PBEsol on HSE06 geometries gives F(O) in monoclinic ZrO₂ (charge 0, spin 1/2, on the O site with 3 Zr at a mean 2.09 Å, about C1 symmetry, nucleus: Zr with 7 O at 2.08 to 2.27 Å, 3.25 Å from the atom with the most spin) (remark: hardly checked against measurements for such a metal; the orbital term is left out, and may be large; the isotropic part lacks core polarization) a Zr-91 spin-dipolar hyperfine constant A_dip (A∥ = A_iso + 2A_dip) of -5.76 MHz.